| compound | case | functional | remark | result |
|---|---|---|---|---|
| Si3≡Si• dangling bond near the HfSiO4/Si(001) interface | 0.5 Å into the Si from interface 2, the lower (001) face of Si against HfSiO4, total charge +1, reaction: Si-H + H in a bond of the channel → bare Si + H2 | r2SCAN | one path at one site in one model; the H2 is bound to the site; the same calculation in HSE06 missed its lab check | initial state (IS) energy with the noninteracting neutral dangling bond, H2 gas molecule and Si valence-band-edge hole as the reference -0.10 eV; E(TS) w.r.t. isolated neutral DB + gas-phase H2 + hole at E_VBM(Si) 0.63 eV; energy of the reaction end point, taking the isolated charge-neutral dangling bond plus H2(g) plus a hole at the silicon VBM as zero 0.12 eV |
| Si dangling bond (three O back bonds) near the SiO2/Si(001) interface (model 3) | 3.6 Å into the amorphous SiO2 from interface 2, total charge +1, reaction: Si-H + H on an anion → bare Si + H2 | HSE06 | one path at one site in one model; this method missed its lab check | initial state (IS) energy with the noninteracting neutral dangling bond, H2 gas molecule and Si valence-band-edge hole as the reference -0.75 eV; E(TS) w.r.t. isolated neutral DB + gas-phase H2 + hole at E_VBM(Si) 0.00 eV; energy of the reaction end point, taking the isolated charge-neutral dangling bond plus H2(g) plus a hole at the silicon VBM as zero -0.33 eV |
| Si dangling bond with two Si and one O back bonds near the Si(001)/Al2O3 interface | 0.6 Å into the Si from interface 1, the upper (001) face of Si against Al2O3, total charge +1, reaction: Si-H + H in a bond of the channel → bare Si + H2 | HISS | one path at one site in one model; an end point may not be fully relaxed; the same calculation in HSE06 missed its lab check | initial state (IS) energy with the noninteracting neutral dangling bond, H2 gas molecule and Si valence-band-edge hole as the reference -0.88 eV |